Task: estimate the r2SCAN result for InGa3Al4N2P6 (Cm).
Answer: mean nearest-neighbour distance of In 2.164 Å and mean nearest-neighbour distance of Ga 2.125 Å

Q: What does r2SCAN give for InGa3Al2N3AsP2 (P1)?
A: The mean nearest-neighbour distance of In is 2.174 Å.

Q: What does r2SCAN give for In5GaN2As4 (Cm)?
A: The mean nearest-neighbour distance of In is 2.310 Å.